Simulation summary

Q³ α-cristobalite SiO₂(101) surface (4.9 SiOH nm⁻²), band of the O-H stretch of OH bonded to Hf (one mode per cell) at the reacting site after the step Hf-O-H* + ZnEt2 → Hf-O-ZnEt* + C2H6 (earlier: HfCl4 binds at O-H and loses Cl as HCl, then H2O replaces the grafted group's Cl with OH, releasing HCl (three times)), 1.6 nm² surface cell
functional: rev-vdW-DF2
remark: not checked against measurements; the product may have lower forms
IR intensity per cell from the dynamic dipole normal to the surface: 4.6 km/mol